C on N's site next to C on N's site in wurtzite AlN [P63mc] (charge +3, spin 1/2, about Cs symmetry, nucleus: Al with 3 N at 1.85 to 1.86 Å and 2 C at 2.05 to 2.30 Å, 2.05 Å from the atom with the most spin) was studied in PBEsol on HSE06 geometries, where its ²⁷Al quadrupolar coupling constant equals 12.2 MHz and its spin density integrated over the atom's Voronoi cell equals 0.068 electrons.
Within RPBE//rev-vdW-DF2, the reaction Ir(MeCp)(cod)* → Ir(cod)* + (MeCp)* on Ir(111) precovered with 5.6 CO per nm² (1.61 nm² cell, cod: 1,5-cyclooctadiene) (remark: DFT didn't follow the whole path) is found to have an Ea,app (from the gas-phase reactant) of 2.82 eV.